DFT results

| formula | case | functional | remark | initial-state N 1s binding-energy shift from the perfect crystal (one atom 5.0 Å from the defect's centre) [eV] | initial-state N 1s binding-energy shift from the perfect crystal (one atom 5.1 Å from the defect's centre) [eV] |
|---|---|---|---|---|---|
| beta-Si$_3$N$_4$ | carbon substitutional on silicon adjacent to a carbon substitutional on nitrogen ($\mathrm{C_{Si}}$–$\mathrm{C_{N}}$), N site (3 × Si, 1.73–1.74 Å), q = -1 | r2SCAN | such values missed their lab check | -0.87 | -0.74 |